{"compound": "NdNi4In(100)", "space_group": "F-43m, cubic", "method": "RPBE", "adsorption energy of intact CO (RPBE) [eV]": -1.65}
{"compound": "CsSmS2", "space_group": "R-3m, rhombohedral", "method": "r2SCAN+rVV10", "density [g/cm3]": 4.80, "energy relative to the most stable decomposition products [meV/atom]": -154}
{"compound": "Li4PtIn(10-11)", "space_group": "P6/mmm, hexagonal", "method": "r2SCAN", "surface energy σ [J/m²]": 0.76}
{"compound": "Mg2PtSi", "space_group": "P63/mmc, hexagonal", "method": "r2SCAN", "formation energy [eV/atom]": -0.66}
{"compound": "Zn(OH)F", "space_group": "Pnma", "method": "r2SCAN+rVV10", "formation energy [eV/atom]": -1.82}
{"compound": "Pt4PbP", "space_group": "P4/nmm, tetragonal", "method": "r2SCAN", "net spin moment [μB/atom]": 0.00}
{"compound": "CsAs4O6I", "space_group": "P6/mmm", "system": "(0001) surface", "method": "r2SCAN+rVV10", "semi-local DFT ionization potential (IP) [eV]": 6.31, "CBM depth below vacuum (semi-local functional) [eV]": 3.40}
{"compound": "CsLi4Pt8(0001)", "space_group": "P-6m2, hexagonal", "method": "PBE", "surface energy σ [J/m²]": 0.25}
{"compound": "CeIr2Be2", "space_group": "I4/mmm, tetragonal", "method": "r2SCAN", "net spin moment [μB/atom]": 0.16}
{"compound": "LaCuSn", "space_group": "P63/mmc", "system": "(11-20) surface", "method": "RPBE", "E_ad of H using RPBE [eV]": -0.45}
{"compound": "AlAs (0.7 µm, 1e15 cm⁻³ doping)", "method": "VASP (mBJ)", "remark": "an upper limit", "log10 tunneling leakage at breakdown [A/cm²]": -20}
{"compound": "SnSe:Na (N_Na = 10^19.48 cm⁻³, T_growth = 200 °C, anion share = 1)", "method": "VASP (PBEsol)", "remark": "an upper limit", "log10(compensating charge concentration [cm^-3])": 12}
{"compound": "LiMgCl3", "space_group": "P-31m, trigonal", "method": "r2SCAN+rVV10", "formation energy [eV/atom]": -2.11}
{"compound": "Ti6Ga2C5", "space_group": "P-3m1, trigonal", "method": "r2SCAN", "formation energy [eV/atom]": -0.86}
{"compound": "TlZrTeSe", "space_group": "P3m1, trigonal", "method": "r2SCAN+rVV10", "formation energy [eV/atom]": -0.94}
{"compound": "body-centered cubic Zr", "system": "spin-restricted", "method": "r2SCAN", "density [g/cm3]": 6.61, "cohesive energy [eV/atom]": 5.56, "density of states at the Fermi level [per eV per atom]": 1.69, "measured": "Zr (hcp, P63/mmc): cohesive energy = 146 kcal/mol, or 6.33 eV per atom (heat of sublimation); Zr (β, bcc, Im-3m): density = 6.44 g/cm³ (high-temperature phase)"}